DFT results

[r2SCAN+rVV10 on rev-vdW-DF2 geometries] clean Cu(111), ordered monolayer of the phosphonic acid C12H11O3P (R-PO(OH)2 → RPO3H* + ½ H2, R = biphenyl-4-yl), surface density 3.64 molecules per nm², 1 in each cell (remark: this kind of calculation missed its lab check; such changes were mostly too negative): work function change upon coating = -1.05 eV